DFT results

KNbO3 [R-3, no. 148]
functional: PBEsol+DMFT
largest lasting moment of a d shell in the paramagnet: 0.062 μB
largest instantaneous moment of a d shell: 1.359 μB

MoGaB4 [P6/mmm, no. 191]
functional: WC
density of states within about 0.2 eV of the Fermi level: 0.370 states/eV per atom